DFT results

We ran DFT (PBE) on monoclinic Ge2 Pd1 Pt3 Si2 [Pm] and found that its formation energy is -0.56 eV/atom. We ran DFT (PBEsol) on rhombohedral Al2 Ge1 O6 Sn1 [R3] and found that its CBM effective mass is 0.66 m0. When tetragonal Ba2 Ce1 O6 Zr1 [P4/mmm] (uniaxial strain ∥ [110]: +2.4%) is calculated with SevenNet-0 (machine-learned potential), the volume per atom is 16.8 Å3/atom. When orthorhombic C2 Ge1 Li3 [Imm2] is calculated with DFT (PBE), the formation energy is 0.30 eV/atom.